compound  space group  system  theory  remark  formation energy E_f [eV]
La₃Pt₂Pd₂Ge₄  No. 71  neutral La vacancy defect (Vac_La) (14-fold site), 33-atom host supercell, chemical potentials taken from the elemental phases  rev-vdW-DF2  doubtful: it includes the strain energy of another functional's geometry  4.27